Mg15In4Ga in P4/mmm; r2SCAN meta-GGA; interband contribution to ε2 at 3 eV: 6.5; interband contribution to ε2 at 5 eV: 1.1